Simulation summary

Task: estimate the rev-vdW-DF2 result for B2 VRu (+3% (110) biaxial strain).
Answer: density of electronic states g(E) within roughly 0.2 eV on either side of the Fermi level 1.839 states/eV per atom, mean magnitude of the group velocity on the Fermi surface 2.743 10⁵ m/s, energy difference ΔE with respect to the unstrained lattice 26.00 meV per atom and average in-plane stress (tensile positive) 9.643 GPa

Task: estimate the PBEsol+SOC result for CoMgSb (F-43m, cubic).
Answer: density of electronic states g(E) within roughly 0.2 eV on either side of the Fermi level 0.914 states/eV per atom

Task: estimate the DFT-LDA result for A15 V3Ir.
Answer: density of electronic states g(E) within roughly 0.2 eV on either side of the Fermi level 0.672 states/eV per atom

Q: What does DFT-LDA give for Ru5Rh3 (Amm2)?
A: The density of electronic states g(E) within roughly 0.2 eV on either side of the Fermi level is 1.007 states/eV per atom.

Task: estimate the WC result for HfTa2C2 (Immm, orthorhombic).
Answer: density of electronic states g(E) within roughly 0.2 eV on either side of the Fermi level 0.301 states/eV per atom

Task: estimate the DFT (PBEsol) result for TiNb2Mo3 (Cmmm, orthorhombic).
Answer: density of electronic states g(E) within roughly 0.2 eV on either side of the Fermi level 0.894 states/eV per atom, GH 75.87 GPa, modulus of elasticity (Hill average) 203.8 GPa, direction-averaged ωp 6.896 eV, directionally averaged resistivity–mean free path product 6.844 10⁻¹⁶ Ω m² and Poisson's ratio νH in the Hill approximation 0.343

Task: estimate the WC result for MgCd2Sb2 (P-3m1, trigonal) (lattice fixed to that of MgCd2As2).
Answer: density of electronic states g(E) within roughly 0.2 eV on either side of the Fermi level 0.201 states/eV per atom

Task: estimate the DFT (PBEsol) result for HfZrTi2Si2 (Cm).
Answer: density of electronic states g(E) within roughly 0.2 eV on either side of the Fermi level 0.522 states/eV per atom, GH 97.82 GPa, modulus of elasticity (Hill average) 238.8 GPa, direction-averaged ωp 3.051 eV, directionally averaged resistivity–mean free path product 19.93 10⁻¹⁶ Ω m² and Poisson's ratio νH in the Hill approximation 0.221